Calculated properties

Task: estimate the Stillinger-Weber (force field) result for trigonal ordered HgS0.5Te0.5 (space group P3m1) ((0001)-plane biaxial strain: +0.5%) (remark: without LO-TO splitting).
Answer: maximum zone-center phonon frequency (no LO-TO splitting) 327 cm⁻¹

Q: What does PET-OMat-S (machine-learned potential) give for orthorhombic Ti2TaCu6Pt3 (space group Pmm2) (remark: without LO-TO splitting)?
A: The maximum zone-center phonon frequency (no LO-TO splitting) is 244 cm⁻¹.

Q: What does r2SCAN meta-GGA give for trigonal RhCo2 (space group P-3m1)?
A: The lowest optical phonon frequency at Γ (imaginary shown as negative) is 103.7 cm⁻¹.

Task: estimate the DFT (PBEsol) result for Cd2InVO6 (space group C2/m) (+2% uniaxial strain along [001], other dimensions held).
Answer: calculated energy band gap 1.1 eV

Q: What does PET-OMat-S (machine-learned potential) give for hexagonal Cr2SbBi (space group P-6m2)?
A: The lowest optical phonon frequency at Γ (imaginary shown as negative) is 104.2 cm⁻¹.

Q: What does MACE-MPA-0 (machine-learned potential) give for HfTi2N2O (space group I4mm)?
A: The K0 is 252 GPa.

Task: estimate the MACE-MPA-0 (machine-learned potential) result for Cs2MoZnF6 (space group Fm-3m).
Answer: elastic modulus C11 29.46 GPa, elastic modulus C12 11.03 GPa and elastic modulus C44 -0.89 GPa

Q: What does PBE0 give for rock-salt caesium chloride?
A: The calculated minimum vertical band gap is 6.837 eV.
In experiments on CsCl (CsCl type, Pm-3m), the band gap is 8.3 eV (mostly low-temperature values).

Task: estimate the DFT (PBE) result for tetragonal SrCaTi2O6 (space group P4/mmm).
Answer: calculated density 4.435 g/cc, mean nearest-neighbor separation 2.109 Å, a 3.911 Å, lattice constant c 7.819 Å and mean distance between the titanium site and the 6 closest atoms 1.955 Å

Q: What does DFT (PBEsol) give for rhombohedral ordered HgS0.6Se0.4 (space group R3m) ((0001)-plane biaxial strain: +2%, cell clamped out of plane)?
A: The mean nearest-neighbor separation is 2.608 Å, the shortest Se–neighbor distance in the first coordination shell is 2.663 Å and the longest Se bond length in the first coordination shell is 2.693 Å.

Task: estimate the rigid-ion Morse (force field) result for orthorhombic SnSi2O6 (space group C222).
Answer: atomic volume 17 Å^3/atom

Q: What does DFT-LDA give for CuSbCl4 (space group C2/m) (remark: doubtful: it includes the strain energy of another functional's geometry)?
A: The E_f is -0.8 eV atom⁻¹.